TiMoAlC (P63mc), (11-20) surface, 4.5 Å film by GGA-PBEsol -> surface energy σ 2.80 J m-2